CHGNet 0.3.0+D3(BJ) (machine-learned potential) predicts that CrF2 in P2_1/c ((100) plane strained biaxially by -1.2%) (remark: without LO-TO splitting) has a maximum zone-center phonon frequency (no LO-TO splitting) of 351 cm⁻¹. GGA-PBEsol predicts that PtPd2NiSi4 in Pm (P = 1.5 GPa) has a density of states N(E) averaged over approximately EF ± 0.2 eV of 0.261 states/eV per atom. HSE predicts that MnZnS2 in Cm (-0.5% biaxial strain in the (001) plane) has a magnetic moment per atom of 0.00 μB/atom. Stillinger-Weber (force field) gives Zn6SeS2Te3 in P31m ((0001) plane strained biaxially by -1.6%) (remark: without LO-TO splitting) a maximum zone-center phonon frequency (no LO-TO splitting) of 423 cm⁻¹.